Calculated properties

MoO<sub>2</sub>Cl<sub>2</sub> adsorbed on the clean TiN(100) surface, associative (non-dissociative) adsorption at 0.86 nm⁻² by rev-vdW-DF2 → d<sub>min</sub>(O_ads-Ti_surf) 1.95 Å